| formula | space group | system | functional | remark | calculated bandgap [eV] | experimental value |
|---|---|---|---|---|---|---|
| Ge₂Mn₆P | P6̄2m, hexagonal | spins ferromagnetic | SCAN+rVV10 | doubtful: it relaxed to a cell whose proportions differ from the given one's by over 8% | 0.00 | - |
| Co₄Nb₅W | P4/mmm, tetragonal | - | PBEsol | - | 0.00 | - |
| BeCd₆Se₇ | R3, rhombohedral | - | r2SCAN | - | 1.33 | - |
| stannite Cu₂GeS₄Zn | I4̄2m, tetragonal | - | HSE06 | - | 1.77 | band gap 2.25 eV (stannite, 300 K, direct) |
| Sn5Ge3O8 | P4mm | +1.5% biaxial strain in the (001) plane, other dimensions held | r2SCAN | - | 0.60 | - |
| Hg₂InY₂ | P4/mbm, tetragonal | -3% biaxial strain in the (100) plane | PBEsol | - | 0.00 | - |
| BaSiO3 | P212121 | - | HSE06 | - | 6.40 | - |
| O₇Y₂Zr₂ pyrochlore | - | +3.6% uniaxial strain along [001], other dimensions held | HSE06 | - | 4.48 | - |
| Cu2ZnSnS4 | Ama2 | +1.6% uniaxial strain along [100] | HSE06 | - | 0.00 | - |
| C₈NbSi₃W₄ | P3m1, trigonal | - | LDA | - | 0.00 | - |
| As₄B₃Ga₃Sb₂ | P3m1, trigonal | -2.4% biaxial strain in the (0001) plane | HSE06 | - | 0.00 | - |
| ordered Zn₀.₂Cd₀.₈S₀.₈Se₀.₂ | P1, triclinic | -1.5% uniaxial strain along [010] | PBEsol | - | 0.99 | - |